DFT results

[DFT-PBEsol] isolated Cu adatom on a monolayer of Ni grown pseudomorphically on Cu(100) (remark: the added element's arrangement is assumed): dTS(ad–Ni), shortest, lowest-barrier hop = 2.26 Å, adatom z coordinate at the saddle point of the easiest hop, with the clean surface's topmost atom at z = 0 = 1.74 Å, q_Bader at the saddle point of the easiest hop = 0.07 e, absolute value of the Hirshfeld-projected spin moment on the adatom, easiest-hop TS = 0.03 μB
[CCSD(T)//PBE0-D3(BJ)] gas-phase reaction Pb(OMe)2 → Pb(OMe) + OMe (remark: not checked against measurements): bond strength as the dissociation enthalpy at T = 298 K = 276.0 kJ mol⁻¹
[PBEsol Born charges] hydroxylated α-cristobalite SiO2(101) (single silanols, 4.9 OH/nm²), cell's unreacted O-H bonds (2, held in place) around the step O-H* + Si(nPr)(OMe)3 → O-Si(nPr)(OMe)2* + MeOH, computational cell 1.6 nm² in area (remark: not checked against measurements; rough, from few k-points): sum of the infrared intensities of their stretching vibrations before the step, for light polarized along the surface normal = 12 km/mol
[DFT-r2SCAN] low-density amorphous InGaZnO4 (4.75 g/cm³), O atom (bonded to 1 In, 1 Ga and 2 Zn; to 1 In, 1 Ga and 1 Zn without the defect; 3.55 Å from the defect) at interstitial H (charge -1; as H on metal; nearest metals In at 1.8 Å, Ga at 2.8 Å, In at 3.1 Å, In at 3.1 Å and Zn at 3.2 Å) (remark: not checked against measurements; a learned potential made the glass; usually not the lowest form at this charge; without the cell's charged background, about 0.2 eV higher per unit of positive charge; with the core hole its sign may differ): initial-state O 1s core-level shift (CLS) from the mean O binding energy in the defect-free film = -0.38 eV, initial-state O 1s core-level binding energy shift relative to the same atom in the defect-free structure = -0.04 eV
[r2SCAN+rVV10] Si(100)-(2×1):Cl with one Cl per dimer atom, Ge2H6 adsorbed, 1.18 nm² of surface per supercell: μ_cell(after adsorption) − μ_cell(before adsorption), positive for the positive end outward = -0.03 e Å, zero-point energy correction to the adsorption energy = 0.02 eV, harmonic adsorption entropy at 250 °C and 1 bar = -139 J/(mol K)
[HISS] N_O defect in a-In-Ga-Zn-O with a cation ratio of In:Ga:Zn = 5:1:3, O site, original bond lengths 2.10 Å (Zn) and 2.10, 2.12, 2.33 Å (In), Fermi energy at the CBM, relative to ½N2 and ½O2 (remark: a learned potential made the glass; not checked against measurements, and a related check on crystals missed; a single hole may be bound too weakly; one site in one model): formation energy in charge state 0 = 5.16 eV
[HSE06 ΔSCF on r2SCAN+rVV10 geometries] bare Ge(100) p(2×2) surface with tilted dimers, Cl atom (bonded to Ge of the surface) of the adsorbed product of the step MoO2Cl2 → MoO2Cl* + Cl*, surface coverage 0.78 nm⁻² (remark: its lab check passed, but had no case like this; the product may have lower forms): BE(Cl 2p3/2) relative to E_vac of the surface prior to adsorption (single-line experimental calibration) = 202.97 eV
[HSE06 on r2SCAN+rVV10 geometries] HfO2:Al,Ce (Pbcn, cation fractions 12.5% Al and 6.25% Ce, compensating V_O on 3.12% of O sites), cell and ions relaxed to zero stress, single Hf26Al4Ce2O62 SQS cell (remark: not checked against measurements): HOMO offset relative to the polar orthorhombic Pca2_1 phase, with levels aligned at the anions = -0.04 eV, ΔEC relative to the polar Pca21 phase (aligned at the anions) = 0.23 eV